Calculated properties

## CaTaO2N (Pmc21), at 300 K
r²SCAN results
lattice thermal conductivity (a): 4.1 W/(m K)
lattice thermal conductivity (b): 3.4 W/(m K)
lattice thermal conductivity (c): 4.2 W/(m K)

## MgCdSeS (P3m1), at 300 K
r²SCAN+rVV10 results
lattice thermal conductivity: 9.1 W/(m K)
isotopically pure lattice thermal conductivity: 9.4 W/(m K)
lattice thermal conductivity in 100 nm grains: 5.4 W/(m K)
lattice thermal diffusivity: 6.0 mm²/s
isochoric heat capacity: 1.51 MJ/(m³ K)
heat capacity weighted anharmonic linewidth percent of frequency: 1.5

## magnesium gallium aluminum oxide (MgGaAlO4) (P4_122), at 600 K
r²SCAN results
lattice thermal conductivity: 12 W/(m K)
isotopically pure lattice thermal conductivity: 12 W/(m K)
lattice thermal conductivity in 100 nm grains: 6.6 W/(m K)
lattice thermal diffusivity: 3.1 mm²/s
isochoric heat capacity: 3.85 MJ/(m³ K)
heat capacity weighted anharmonic linewidth percent of frequency: 2.0

## Ga3AsSe3 (Cm), at 300 K
r²SCAN+rVV10 results
lattice thermal conductivity: 8.1 W/(m K)
isotopically pure lattice thermal conductivity: 8.4 W/(m K)
lattice thermal conductivity in 100 nm grains: 4.8 W/(m K)
lattice thermal diffusivity: 5.0 mm²/s
isochoric heat capacity: 1.61 MJ/(m³ K)
heat capacity weighted anharmonic linewidth percent of frequency: 0.78